Calculated properties

aluminium nitride, Hf at the Al position, charge -1, spin 1, about Cs symmetry, nucleus: Al with 4 N at 1.87 to 1.91 Å, 3.35 Å from the atom with the most spin by PBEsol on HSE06 geometries (remark: the ground state is unsure) => ²⁷Al nuclear quadrupole coupling constant (NQCC) -2.76 MHz, net spin within the atom's Voronoi cell 0.013 electrons
alpha-aluminum(III) oxide (R-3c, no. 167), complex formed by C at the O position and La at the Al position, charge -1, spin 1/2, about C1 symmetry, nucleus: Al with 5 O at 1.89 to 2.04 Å and 1 C at 1.96 Å, 1.96 Å from the atom with the most spin by hybrid DFT (HSE06) => ²⁷Al nuclear quadrupole coupling constant (NQCC) -13.9 MHz, η_EFG 0.07, net spin within the atom's Voronoi cell 0.006 electrons, site-projected net spin of s character (PAW sphere) -0.003 electrons, integrated p spin density inside the atomic PAW sphere -0.001 electrons, atomic d spin population ρd (PAW sphere) 0.003 electrons